First-principles data

DFT-PBEsol gives neutral antisite titanium on the niobium sublattice (Ti_Nb) in NbTi₄CN₄ (I4/mmm) (50-atom simulation cell, with respect to the elemental phases) a formation energy E_f of -1.17 eV.

DFT-r2SCAN gives a neutral bismuth monovacancy (V_Bi) in BiMnNa (P4/nmm) (24-atom simulation cell, with respect to the elemental phases) (remark: doubtful: it includes the strain energy of another functional's geometry) a formation energy E_f of 2.67 eV.